We ran DFT-PBEsol on ScGaAlN3 [P3m1, #156] and found that its hole mass (harmonic mean over directions) is 0.685 m_e. When HgSO4 [F-43m, #216] is calculated with DFT-PBE (remark: doubtful), the hole mass (harmonic mean over directions) is 7.180 m_e. We ran DFT-PBEsol on CsYCdSe3 [Cmcm] and found that its hole mass (harmonic mean over directions) is 0.444 m_e. When TiSiO4 [Cmmm] is calculated with DFT (LDA), the hole mass (harmonic mean over directions) is 1.806 m_e. When YNbO4 [Cmmm, #65] is calculated with DFT-PBEsol, the hole mass (harmonic mean over directions) is 2.257 m_e. We ran DFT (LDA) on ScSbSeTe2 [Cm, #8] and found that its hole mass (harmonic mean over directions) is 0.543 m_e. When MgZnO2 [Pmc21] (-0.8% uniaxial strain along [100]) is calculated with DFT (LDA) (remark: doubtful), the hole mass (harmonic mean over directions) is 1.030 m_e. When MgTe3 [P-421m, #113] is calculated with DFT-PBEsol (remark: doubtful), the hole mass (harmonic mean over directions) is 0.317 m_e. We ran revPBE+D3(BJ) on AlB3N4 [Imm2, #44] (at 2 GPa) (remark: doubtful) and found that its hole mass (harmonic mean over directions) is 1.137 m_e. When Sc2HfO5 [Cmc21, #36] (uniaxially strained by -1.2% along [100]) is calculated with WC (remark: doubtful), the hole mass (harmonic mean over directions) is 1.191 m_e. When SnCdO2 [P4mm] (on the lattice of SnMgO2) is calculated with DFT-PBEsol (remark: doubtful), the hole mass (harmonic mean over directions) is 1.027 m_e. When AgF2H [R-3m, #166] is calculated with revTPSS (remark: doubtful), the hole mass (harmonic mean over directions) is 6.207 m_e. We ran WC on tetragonal KSbF6 [P42/mcm, #132] (at 10 GPa) and found that its hole mass (harmonic mean over directions) is 4.375 m_e. We ran r2SCAN+D3(BJ) on Si2O3H2 [R-3] (+1.2% uniaxial strain along [0001]) (remark: doubtful) and found that its hole mass (harmonic mean over directions) is 6.005 m_e. When Pb2HfTiO6 [Pmm2, #25] is calculated with DFT-PBE (remark: doubtful), the hole mass (harmonic mean over directions) is 0.556 m_e. We ran DFT (r2SCAN) on Ruddlesden–Popper Sr3Ti2O7 and found that its hole mass (harmonic mean over directions) is 1.422 m_e. We ran rSCAN on Sn3N4 [I-43d, #220] (at 15 GPa) and found that its hole mass (harmonic mean over directions) is 0.824 m_e. When Li2BiNbO6 [R3, #146] (uniaxially strained by +1.5% along [0001]) is calculated with DFT-PBEsol (remark: doubtful), the hole mass (harmonic mean over directions) is 2.268 m_e. When cubic Rb2SiF6 [Fm-3m] is calculated with DFT-PBE (remark: doubtful), the hole mass (harmonic mean over directions) is 8.277 m_e. When TaO2F [P42/mmc, #131] is calculated with mBJ (remark: doubtful), the hole mass (harmonic mean over directions) is 2.485 m_e. We ran PBE+D3(BJ) on wurtzite AlN [P63mc] (-0.8% uniaxial strain along [11-20]) and found that its hole mass (harmonic mean over directions) is 0.623 m_e, its energy relative to the unstrained cell is 0.643 meV/atom and its uniaxial stress, positive in tension is -2.497 GPa. When Mg2CdZn2O5 [R3m, #160] is calculated with DFT-PBE, the hole mass (harmonic mean over directions) is 0.622 m_e. When Ge3SO6 [P21/m] is calculated with mBJ (remark: doubtful), the hole mass (harmonic mean over directions) is 2.442 m_e. When GeHf2N4 [Pm, #6] is calculated with DFT-PBE (remark: doubtful), the hole mass (harmonic mean over directions) is 2.295 m_e.